Calculations on spinel Ga2ZnO4 (element: Ga) with GIPAW in r2SCAN-L, on the structure from r2SCAN yield an average δ(⁷¹Ga) of 96 ppm and a largest span (σ_33 − σ_11) of the ⁷¹Ga chemical shielding tensor of 66 ppm.